amorphous In-Ga-Zn-O (In:Ga:Zn = 2:1:2), O atom (bonded to 1 In and 2 Zn; 2.90 Å from the defect) at interstitial H (charge -1; as a hydroxyl; nearest metals In at 2.7 Å, Zn at 2.7 Å, Zn at 2.7 Å, Ga at 2.9 Å and Zn at 3.0 Å)
functional: r2SCAN
remark: not checked against measurements; a learned potential made the glass; metals trap two of the electrons, and in HSE06 such forms are almost never as stable as charge +1; includes a lasting rearrangement of the glass; without the cell's charged background, about 0.2 eV higher per unit of positive charge; with the core hole its sign may differ
ΔEB(O 1s, initial state) with respect to the pristine-film O average: -0.47 eV
initial-state O 1s core-level binding energy shift relative to the same atom in the defect-free structure: -0.71 eV

the gas-phase reaction HfCp2Cl2 + cyclo[CH2SiH2CH2SiH2] → Hf(CH2SiH2CH2SiH2Cl)Cp2Cl, second reactant: a molecular model of a carbosilane ring of two Si; surface modeled: a low-k organosilicate
functional: ωB97X-D3(BJ)
remark: another of the model's groups binds in the highest saddle, which may lie too low
vibrational zero-point component of Δ‡H on the singlet PES referenced to the separated reactants: 6.5 kJ/mol

antipolar orthorhombic (Pbca) Hf0.5Zr0.5O2 with Mg on 6.25% of the cation sites and compensating vacancies on 3.12% of the O sites, clamped to the polar phase's (111) plane at -2% biaxial strain, in its own lowest orientation, one quasi-random Hf15Zr15Mg2O62 cell
functional: r2SCAN+rVV10
remark: not checked against measurements
total energy difference with respect to the Pca2_1 ferroelectric film: -17.1 meV per formula unit

HNMe2 adsorbed on GaN(0001), with three F for every four top Ga atoms, undissociated, 0.95 molecules/nm²
functional: HSE06-D3//r2SCAN+rVV10
remark: not checked against measurements; the slab has an unscreened polarization field; a bond of the surface opens
Ead (negative values indicate attraction to the surface): -2.42 eV

reaction Ir(acac)(CO)2* + O* → Ir(CH3C(O)CHC(CH2)O)(CO)2* + OH* on Ir(100), acac: acetylacetonate
functional: optB88-vdW//rev-vdW-DF2
remark: the same calculation in rev-vdW-DF2 missed its lab check; no saddle was found on the path
proposed-path barrier height with the reactants adsorbed far apart as the zero of energy: 0.76 eV

β-Si3N4(0001) surface terminated with 6.0 NH2 and 6.0 NH per nm², band of the scissor of NH2 bonded to Si (5 modes per cell) at the reacting site before the step Ru(dmbd)(CO)3 → Ru(dmbd)(CO)2* + CO (dmbd = 2,3-dimethylbutadiene), 1.5 nm² surface cell
functional: rev-vdW-DF2
remark: such values missed their lab check in r2SCAN+rVV10
intensity-weighted centroid of the harmonic frequencies: 1483 1/cm

a layer of atomic O on the Si-terminated ZrSi2(021) surface, axes c < a < b, 4.9 O atoms/nm²
functional: BEEF-vdW on rescaled rev-vdW-DF2 geometries
remark: the same calculation in rev-vdW-DF2 missed its lab check on pure metals
mean adsorption energy per adsorbed O atom with respect to gaseous H2O minus H2, negative = exothermic: -1.20 eV

2H-AlN, pair made of substitutional S on the N site and substitutional C on the N site, charge state +1, total spin 1/2, point group approx. Cs
functional: PBEsol on HSE06 geometries
summed spin population Σρ(Al): 0.14 electrons
summed spin population Σρ(C): 0.56 electrons
summed spin population Σρ(N): 0.21 electrons
summed spin population Σρ(S): 0.09 electrons

RuH(PF3)2* dissociation into RuH(PF3)* and PF3* on the Al/Ru-terminated RuAl(110) surface
functional: RPBE//rev-vdW-DF2
remark: this method puts whole depositions too far uphill; a ligand is bound by another atom than usual
reaction energy at infinite separation of the adsorbed species: -0.73 eV

the reactant complex of the gas-phase protolysis NbCl5 + PH3 → Nb(PH2)Cl4 + HCl, singlet
functional: PBE0-D3(BJ)//ωB97X-D3(BJ)
remark: not checked against measurements
enthalpy change from the free reactants at 298 K: -62.6 kJ/mol

gas-phase proton-transfer reaction WOCl4 + HBr → WOBrCl3 + HCl
functional: transition-state theory with Eckart tunneling on r2SCAN-D4//ωB97X-D3(BJ)
remark: the same calculation in ωB97M-V missed its lab check on rates
log10 rate constant (cm3 molecule-1 s-1, 100 °C, high-P limit): -18.0
log10 rate constant (cm3 molecule-1 s-1, 200 °C, high-P limit): -17.0
log10 rate constant (cm3 molecule-1 s-1, 300 °C, high-P limit): -16.3
log10 rate constant (cm3 molecule-1 s-1, 400 °C, high-P limit): -15.8

Cu(iPr-amd) adsorbed on Al/Cu-terminated θ-CuAl2(101), iPr-amd: N,N'-diisopropylacetamidinate
functional: detailed balance with unit sticking on optB88-vdW//rev-vdW-DF2
remark: the same calculation in rev-vdW-DF2 missed its lab check on binding energies
log10(k_des/s⁻¹) at 200 °C: -27.0
log10(k_des/s⁻¹) at 300 °C: -18.8
log10(k_des/s⁻¹) at 400 °C: -13.1